DFT results

Compound	Case	Method	Remark	Molecular adsorption energy (negative if bound) [eV]
bare tungsten(110)	tetrakis(dimethylamido)hafnium adsorbed on a full inhibitor layer of pyridine (bound by pyridine → C5H4N* + ½ H2; 4.7 per nm²), 1.48 nm² of surface per supercell	rev-vdW-DF2//r2SCAN+rVV10	not checked against measurements	-0.58
methyl-terminated amorphous SiO₂ with residual OH (2.8 Si-CH₃ and 1.4 OH per nm²), a model of SiOCH	bis(ethylcyclopentadienyl)ruthenium adsorbed on a full inhibitor layer of 1,3-dimethylimidazol-2-ylidene (bound by IMe + H* → C5H9N2*; 0.7 per nm²), 1.45 nm² of surface per supercell	HSE06-D3(BJ)//r2SCAN+rVV10	not checked against measurements; one patch of a glass that a learned potential made; the slab may have a lower form	-0.99